Calculated properties

At the HSE06 hybrid DFT level, Cd at the Si position (CdSi) in 4H-carborundum (Si_h site, net magnetic moment 3 μB when the charge is +1 and 2 μB when it is 0) shows a transition level ε(+1/0) measured from the VBM of 0.47 eV and a transition level ε(+1/0) measured down from the CBM of 2.67 eV.

At the r2SCAN meta-GGA level, In2O3 (Ia-3) doped on In sites at an atomic ratio Ge/(Ge + In) = 6.25% (1.9×10²¹ cm⁻³) (neutral dopants periodically arranged on sites of symmetry -3 with 6-fold oxygen coordination, undoped lattice constants from r2SCAN, SOC omitted) (remark: the same calculation in HSE06 missed its lab check; another form is close in energy, and other methods may prefer it) shows a calculated Δ(E_C − E_V) on doping for the host-like band edges of -0.156 eV.

At the HSE06//r2SCAN+rVV10 level, the reaction HCl(g) → HCl(surface, split or whole) on AlN(10-10), with one OH on each top Al and one H on each top N, after adsorbing 8.6 HCl per nm² (0.93 nm² surface cell) (remark: not checked against measurements; a rebuilt layer, which a real surface needn't reach; the starting surface has a lower form) shows a mean differential reaction energy over the range from zero to this coverage of -0.92 eV and an average reaction energy from 6.5 per nm² to this coverage of -0.45 eV.

At the optB88-vdW//rev-vdW-DF2 level, the reaction CH4* → CH3* + H* on Co/Si-terminated CoSi2(110) (remark: not checked against measurements) shows a reaction energy with each species adsorbed separately of 0.09 eV.

According to ωB97M-V/C-PCM//B3LYP-D4, the scission of the Si-N bond of Si(NH2)3-NHSiH3 (a Si3N4 model cluster) by OH⁻ in aqueous solution (explicit solvation by 3 further H2O, 1 mol dm⁻³ etchant, by an associative mechanism) (remark: this method missed its lab check) has a ΔG_RC relative to isolated reactants (T = 25 °C) of 33.6 kJ/mol, a ΔG of TS1 for Si-O bond formation at 25 °C with respect to the separate reactants of 64.6 kJ/mol, a ΔG for forming the first intermediate, an adduct, from the separate reactants at 25 °C of 45.7 kJ/mol, a TS2 free energy referenced to the free reactants (H-transfer step, T = 25 °C) of 75.4 kJ/mol, a Gibbs free energy change from the separated reactants to the second intermediate, an adduct, at 25 °C of 77.7 kJ/mol and a ΔG(separated reactants → product complex) at 25 °C of -4.6 kJ/mol.

At the ωB97M-V//ωB97X-D3(BJ) level, the gas-phase dissociation SiH2(SiMe3)⁺ → SiH(SiMe3)⁺ + H (remark: not checked against measurements) shows a dissociation energy (T = 0 K) of 3.50 eV.

At the scalar-relativistic r2SCAN level, a two-atom system of uncharged Y and Ru in free space (in the lowest electronic state located) shows an energy gap between the two lowest electronic configurations found at 0.3 Å of 0.61 eV, an energy gap between the two lowest electronic configurations found at 0.4 Å of 0.77 eV, an energy gap between the two lowest electronic configurations found at 0.45 Å of 0.33 eV, an energy gap between the two lowest electronic configurations found at 0.5 Å of 0.62 eV, an energy gap between the two lowest electronic configurations found at 0.6 Å of 0.73 eV and an energy gap between the two lowest electronic configurations found at 0.7 Å of 0.63 eV.

According to ωB97M-V//ωB97X-D3(BJ), the gas-phase conversion of SiBr4 to SiBr3I via protonolysis by HI with release of HBr has a κ_Eckart (highest TS, 100 °C) of 1.3, a κ_Eckart (highest TS, 200 °C) of 1.2, a κ_Eckart (highest TS, 300 °C) of 1.1 and a κ_Eckart (highest TS, 400 °C) of 1.1.